non-crystalline InGaZnO4, H atom (of a hydroxyl; nearest O at 0.966 and 2.26 Å; its O has Zn at 2.02 Å (which has 3 O), Zn at 2.14 Å (5 O), In at 2.37 Å (6 O)) at interstitial H (charge -1; as a hydroxyl; nearest metals Zn at 2.5 Å, Ga at 2.7 Å, Zn at 2.7 Å, In at 2.8 Å and Zn at 2.8 Å)
functional: r2SCAN meta-GGA
remark: such values missed their lab check, which had only other elements; a learned potential made the glass; metals trap two of the electrons, and in HSE06 such forms are almost never as stable as charge +1; includes a lasting rearrangement of the glass
electric quadrupole coupling constant C_Q of the ²H nucleus: 0.304 MHz
asymmetry ηQ of the quadrupole coupling tensor: 0.02